formula; case; theory; remark; result
bare Cu(110) substrate; ordered monolayer of the phosphonic acid C10H6F17O3P (R-PO(OH)2 → RPO3H* + ½ H2, R = 1H,1H,2H,2H-perfluorodecyl), coverage 3.19 molecules nm⁻², 2 per surface cell; rev-vdW-DF2; "this kind of calculation missed its lab check; such changes were mostly too negative; a thicker slab binds a little more weakly"; change in work function on coating 0.22 eV
bare Au(111); ordered monolayer of the carboxylic acid C3H6O2 (R-COOH → RCOO* + ½ H2, R = ethyl), 5.49 molecules per nm², 2 per cell; BEEF-vdW on rev-vdW-DF2 geometries; "this kind of calculation missed its lab check; such changes were mostly too negative; without the herringbone reconstruction"; change in work function on coating -0.63 eV
clean (110) facet of RuAl; ordered monolayer of the thiol C11H25NS (R-SH → RS* + ½ H2, R = 11-aminoundecyl), coverage 3.19 molecules nm⁻², 2 per surface cell; BEEF-vdW on rev-vdW-DF2 geometries; "this kind of calculation missed its lab check; r2SCAN+rVV10's magnetism here may be an artefact; such changes were mostly too negative"; change in work function on coating -0.90 eV
bare Pt(111) substrate; ordered monolayer of the amine C4H11N (R-NH2 → RNH2*, R = butyl), coverage 3.75 molecules nm⁻², 1 per surface cell; optB88-vdW on rev-vdW-DF2 geometries; "this kind of calculation missed its lab check; such changes were mostly too negative; noisy by about 0.05 eV"; change in work function on coating -3.15 eV
bare Al(111); ordered monolayer of the thiol C11H25NS (R-SH → RS* + ½ H2, R = 11-aminoundecyl), 4.84 molecules per nm², 1 per cell; rev-vdW-DF2; "this kind of calculation missed its lab check; such changes were mostly too negative; a thicker slab binds a little more weakly"; change in work function on coating -1.31 eV
bare Ir(111); ordered monolayer of the phosphonic acid C6H7O3P (R-PO(OH)2 → RPO3* + H2, R = phenyl), 4.49 molecules per nm², 2 per cell; optB88-vdW on rev-vdW-DF2 geometries; "this kind of calculation missed its lab check; such changes were mostly too negative; noisy by about 0.05 eV"; change in work function on coating -1.96 eV
uncovered (110) surface of TiO2 with the rutile structure; ordered monolayer of the phosphonic acid C10H6F17O3P (R-PO(OH)2 → RPO3H* + H*, R = 1H,1H,2H,2H-perfluorodecyl, H* on a surface anion), coverage 3.49 molecules nm⁻², 2 per surface cell; rev-vdW-DF2; "this kind of calculation missed its lab check; sensitive to the slab's thickness; such changes were mostly too negative"; change in work function on coating (the step in the vacuum level, with no band bending) 0.78 eV
uncovered (110) surface of SnO2 with the rutile structure; ordered monolayer of the carboxylic acid C13H10O2 (R-COOH → RCOO* + H*, R = biphenyl-4-yl, H* on a surface anion), coverage 3.11 molecules nm⁻², 2 per surface cell; r2SCAN+rVV10 on rev-vdW-DF2 geometries; "this kind of calculation missed its lab check; sensitive to the slab's thickness; such changes were mostly too negative"; change in work function on coating (the step in the vacuum level, with no band bending) -2.18 eV
adsorbate-free hexagonal-phase La2O3(0001); ordered monolayer of the thiol C6H6S (R-SH → RS* + H*, R = phenyl, H* on a surface anion), coverage 4.99 molecules nm⁻², 2 per surface cell; r2SCAN+rVV10 on rev-vdW-DF2 geometries; "this kind of calculation missed its lab check; such changes were mostly too negative; includes a rearrangement of the surface"; change in work function on coating (the step in the vacuum level, with no band bending) 0.17 eV
clean (110) facet of RuO2; ordered monolayer of the alcohol C4H10O (R-OH → RO* + H*, R = butyl, H* on a surface anion), coverage 3.4 molecules nm⁻², 2 per surface cell; BEEF-vdW on rev-vdW-DF2 geometries; "this kind of calculation missed its lab check; r2SCAN+rVV10's magnetism here may be an artefact; such changes were mostly too negative; without spin, though the layer may be magnetic"; change in work function on coating -0.52 eV
bare Co(0001); ordered monolayer of the alcohol C12H26O (R-OH → RO* + ½ H2, R = dodecyl), 5.44 molecules per nm², 2 per cell; rev-vdW-DF2; "this kind of calculation missed its lab check; such changes were mostly too negative"; change in work function on coating -2.11 eV
HfO2(-111) (monoclinic, clean surface); ordered monolayer of the carboxylic acid C7HF5O2 (R-COOH → RCOO* + H*, R = pentafluorophenyl, H* on a surface anion), coverage 2.29 molecules nm⁻², 1 per surface cell; rev-vdW-DF2; "this kind of calculation missed its lab check; such changes were mostly too negative"; change in work function on coating (the step in the vacuum level, with no band bending) -0.58 eV